DFT results

6H-carborundum in P63mc, hexagonal, input structure in space group P63mc / MEAM (force field) (remark: doubtful: it includes the strain energy of another functional's geometry) / relative energy E_rel (reference: R3m structure) -570.6 meV atom⁻¹